First-principles data

Calculations on Bi5MgLa3 (space group P6_3/mcm) with r²SCAN+rVV10 yield an average volume per atom of 30.3 Å³/atom.